formula & space group & case & method & computed band gap [eV] \\
\hline
molybdenum silicide MoSi₂ & - & (101) thin film, about 12 Å thick, with As for the outermost Si & WC & 0.0 \\
Sc₄AsS₃ & Cmmm & - & rMS-RPBEl & 0.0 \\
intermetallic YRh₂Zn₂(100) surface & P4/mbm & 7.2 Å film & HSE & 0.0 \\
Zr6VGa2 & - & (10-10) film, about 13 Å thick (on the ordered crystal's own axes), with Sn for the outermost Ga & HSE & 0.0 \\
intermetallic Zr₄Au₄AlGa₃ & P-43m & - & DD-r2SCANH & 1.0 \\
ordered Hg₀.₂₅Cd₀.₇₅S & Amm2 & - & HSE & 1.4 \\
Ti2Ru3BiSb & Cm & - & LDA & 0.2 \\
titanium tungsten silicide Ti₂WSi₂ & P4/mbm & - & HSE03 & 0.0 \\